Computed values

Crystal	System	Functional	Remark	Initial-state In 1s binding-energy shift (relative to its element's mean in the defect-free film) [eV]	Initial-state In 1s binding-energy shift (relative to the same atom without the defect) [eV]
reduced-density amorphous InGaZnO4 (ρ = 5.53 g cm⁻³)	In atom (bonded to 5 O; to 6 O without the defect; 2.56 Å from the defect) at an O vacancy holding one H (charge +1; as H on metal; the missing O was bonded to 3 In and 1 Ga; nearest metals Ga at 1.9 Å, In at 2.5 Å, In at 2.5 Å, In at 2.6 Å and Ga at 3.3 Å)	r²SCAN	not checked against measurements; a learned potential made the glass; without the cell's charged background, about 0.2 eV higher per unit of positive charge; with the core hole its sign may differ	0.22	0.19